r²SCAN+rVV10 with HSE06 band edges gives Fd-3m Si(111) on P63mc ZnO(0001)A, fit 2 a valence offset (film less substrate) of 1.10 eV and a conduction offset (film less substrate) of -0.304 eV. Experiment gives the interface of ZnO with Si a valence band offset of 3.37 eV (Si's edge is the higher, film, B-doped hydrogenated microcrystalline Si on Al-doped ZnO, corrected for band bending, hard X-ray photoelectron spectroscopy). r²SCAN+rVV10 with HSE06 band edges gives F-43m CdSe(110) on R-3m CuGaO2(01-12) a valence offset (film less substrate) of 0.0481 eV and a conduction offset (film less substrate) of -1.00 eV. r²SCAN+rVV10 with HSE06 band edges predicts that the I-4 Cu2ZnSnS4(100)/P6_3mc ZnO(11-20) interface has a valence offset (film less substrate) of 1.86 eV and a conduction offset (film less substrate) of 0.671 eV. r²SCAN+rVV10 with HSE06 band edges gives the Pnma Ca2Sn(100)/C2/c Lu2SiO5(11-1) interface a valence offset (film less substrate) of 5.16 eV and a conduction offset (film less substrate) of -0.981 eV.